Simulation summary

Calculations on a sulfur-on-selenium substitution in a sheet of CrSeBr (chromium selenide bromide) (1/12 substitution) with HISS yield an E_vac − E_VBM of 7.01 eV.

Calculations on Zn₂SrF₆ (C2/m, monoclinic) with DFT (LDA) yield a θ_D from the mean sound velocity of 253.0 K.

Calculations on Zn₈RhMg₃ (Cm, monoclinic) with DFT-HSE06 yield a density of states within about 0.4 eV of the Fermi energy of 0.186 states/eV per atom.

Calculations on the ZnPt₂Sc (112̄0) surface (P6₃/mmc, hexagonal) (10.6 Å slab) with r2SCAN+SOC yield a density of states within about 0.2 eV of the Fermi energy of 0.465 states/eV per atom.

With DFT-HSE06, we obtain for a neutral vacancy on the selenium sublattice (7-fold site) in Sn₂SrCs₂Se₄ (C2/m, monoclinic) (27-site supercell) a maximum atomic displacement in the host lattice of 0.348 Å.

Calculations on neutral antisite scandium on the aluminum sublattice (6-fold site) in Al₅NiSc₃ (P31m, trigonal) (27-atom supercell, elemental reference states) with OFR2 (remark: doubtful: it includes the strain energy of another functional's geometry) yield an E_form of 1.26 eV.

With DFT-HSE06, we obtain for Na₄K₃CsSe₂Te₂ (I4mm, tetragonal) a theoretical band gap of 2.90 eV.

Calculations on a neutral Ca-on-Fe antisite in Ba3CaFe2O9 (P-3m1) (30-atom cell, from the pure elements) with DFT-PBEsol yield an E_form of 2.07 eV.

Calculations on MgSr₂P₂ (Cmc2₁, orthorhombic) with DFT-PBEsol yield a compression modulus of 47 GPa.

Calculations on the CuIrB (010) surface (Fdd2, orthorhombic) (9.9 Å slab) with DFT-PBEsol yield a density of states within about 0.2 eV of the Fermi energy of 0.291 states/eV per atom.

Calculations on the half-Heusler BiPdYb (110) surface (7.0 Å slab) with DFT-PBEsol yield a density of states within about 0.2 eV of the Fermi energy of 4.960 states/eV per atom.

With r2SCAN+rVV10, we obtain for monoclinic Ga2S3 (Cc) a theoretical largest spacing between adjacent energy levels near the Fermi level of 2.297 eV and a theoretical energy of the lowest unoccupied state relative to the highest occupied state of 2.297 eV. Measurements on it find a band gap of 3.2 eV.